DFT results

When ordered GaAs₀.₈Sb₀.₂ (space group #8) is calculated with MACE-MPA-0 (machine-learned potential), the G_Hill is 29.27 GPa, the Young's modulus (Voigt–Reuss–Hill average) is 74.90 GPa, the Hill-averaged Poisson ratio is 0.279, the estimated Vickers hardness (empirical correlation) is 4.420 GPa, the v_L (polycrystal) is 4.306 km/s and the speed of sound (shear waves, polycrystal) is 2.382 km/s. When HgSr₂Ge (space group #225) is calculated with r2SCAN, the G_Hill is 27.06 GPa, the Young's modulus (Voigt–Reuss–Hill average) is 65.44 GPa, the elastic stiffness c11 is 77.22 GPa, the elastic stiffness c12 is 17.65 GPa and the elastic stiffness c44 is 25.38 GPa. We ran PET-OMat-S+D3(BJ) (machine-learned potential) on ordered Sc₀.₂Ga₀.₈N (space group #119) and found that its G_Hill is 77.01 GPa, its Young's modulus (Voigt–Reuss–Hill average) is 200.1 GPa, its elastic stiffness c11 is 319.6 GPa, its elastic stiffness c12 is 49.72 GPa, its elastic stiffness c13 is 127.0 GPa and its elastic stiffness c33 is 246.2 GPa. We ran PET-OMat-S (machine-learned potential) on Ti2V2C3 (space group I4/mmm) and found that its G_Hill is 140.7 GPa, its Young's modulus (Voigt–Reuss–Hill average) is 351.1 GPa, its elastic stiffness c11 is 478.2 GPa, its elastic stiffness c12 is 120.5 GPa, its elastic stiffness c13 is 106.9 GPa and its elastic stiffness c33 is 465.7 GPa. We ran PET-MAD-S 1.6 (machine-learned potential) on AlPS2Se2 (space group P1) and found that its G_Hill is 16.03 GPa, its Young's modulus (Voigt–Reuss–Hill average) is 39.39 GPa, its Hill-averaged Poisson ratio is 0.229, its v_L (polycrystal) is 3.829 km/s, its speed of sound (shear waves, polycrystal) is 2.270 km/s and its θ_D from elastic constants is 256.2 K. We ran PET-MAD-S 1.6 (machine-learned potential) on Al₂CaB₂O₇ (space group #155) and found that its G_Hill is 34.33 GPa, its Young's modulus (Voigt–Reuss–Hill average) is 92.80 GPa, its elastic stiffness c11 is 195.1 GPa, its elastic stiffness c12 is 64.82 GPa, its elastic stiffness c13 is 61.85 GPa and its elastic stiffness c33 is 172.5 GPa. We ran r2SCAN on T2-Al₂MgC₂ and found that its G_Hill is 101.8 GPa, its Young's modulus (Voigt–Reuss–Hill average) is 247.5 GPa, its elastic stiffness c11 is 360.9 GPa, its elastic stiffness c12 is 88.26 GPa and its elastic stiffness c13 is 47.54 GPa. When Si (Fd-3m) is measured, the shear modulus is 66.6 GPa (isotropic aggregate from single-crystal elastic data). When Si (phase not stated) is measured, the Young's modulus is 170 GPa (polycrystal, 298 K, polysilicon, uncertainty 10 GPa). When Si (phase not stated) at ambient pressure is measured, the Poisson's ratio is 0.22 (single crystal, listed for {111} silicon). We ran PBEsol on BC8 silicon (under an applied pressure of 8 GPa) and found that its G_Hill is 62.32 GPa, its Young's modulus (Voigt–Reuss–Hill average) is 160.2 GPa, its elastic stiffness c11 is 215.8 GPa, its elastic stiffness c12 is 78.36 GPa, its elastic stiffness c44 is 58.39 GPa and its Hill-averaged Poisson ratio is 0.285. We ran PET-OMAD-S (machine-learned potential) on Ca₆SeTeS₄ (space group #5) and found that its G_Hill is 34.92 GPa, its Young's modulus (Voigt–Reuss–Hill average) is 86.04 GPa, its frequency of the highest optical mode at Γ in the computed cell is 267.4 cm⁻¹, its ΔE_mix vs. C2/m Ca₆SeTe₅ and C2/m Ca₆SeS₅ is 28.94 meV atom⁻¹, its Hill-averaged Poisson ratio is 0.232 and its v_L (polycrystal) is 5.521 km/s. We ran PET-OMat-S (machine-learned potential) on ZnBaSiGe₂ (space group #107) and found that its G_Hill is 24.94 GPa, its Young's modulus (Voigt–Reuss–Hill average) is 64.86 GPa, its elastic stiffness c11 is 82.68 GPa, its elastic stiffness c12 is 48.22 GPa, its elastic stiffness c13 is 34.11 GPa and its elastic stiffness c33 is 88.99 GPa. When BaSb (space group P-6m2) is calculated with PBEsol, the G_Hill is 15.29 GPa, the Young's modulus (Voigt–Reuss–Hill average) is 39.31 GPa, the elastic stiffness c11 is 52.97 GPa, the elastic stiffness c12 is 31.47 GPa, the elastic stiffness c13 is 13.87 GPa and the elastic stiffness c33 is 52.95 GPa. When Zn₂HgCd₃S₆ (space group #156) is calculated with Stillinger-Weber (force field), the G_Hill is 36.23 GPa, the Young's modulus (Voigt–Reuss–Hill average) is 93.75 GPa, the elastic stiffness c11 is 129.6 GPa, the elastic stiffness c12 is 50.25 GPa, the elastic stiffness c13 is 47.73 GPa and the elastic stiffness c33 is 131.9 GPa.